Within r2SCAN meta-GGA, V_N^{×} in tetragonal HfZrN2O (I4mm) (calculated in a cell of 25 atoms) is found to have a mean outward displacement of first-shell atoms from the defect site of 0.068 Å and a largest displacement of a host atom of 0.079 Å. The (001) surface of wolframite-type MgMoO4 (P2/c) (9.8 Å film) was studied in PET-MAD-S 1.6 (machine-learned potential), where its surface energy equals 0.9 J/m^2. orthorhombic Ca2Ru2O7 (Imma) was studied in r2SCAN meta-GGA (remark: doubtful), where its density of electronic states g(E) within roughly 0.4 eV on either side of the Fermi level equals 0.222 states/eV per atom and its DOS spin polarization near EF equals 49.81 %. A free-standing 2D crystal of tetragonal Hf3Te2 (I4/mmm) (2 monolayers) was studied in vdW-DF3-opt2, where its cleavage energy Ecl equals 0.5 J/m^2.